Calculations on the reaction Ru(acac)2(CO)2* + O* → Ru(acac)2(CO)* + CO2* on Ru(0001) precovered with 7.5 O per nm² (1.59 nm² cell, acac: acetylacetonate) with rev-vdW-DF2 (remark: this method missed its lab check on clean surfaces' barriers; only an estimate, as no saddle converged; the clean surface's cell may differ in width; the clean surface's value is doubtful) yield a ΔE_TS relative to the clean surface (gas-phase reference for both) of 2.25 eV.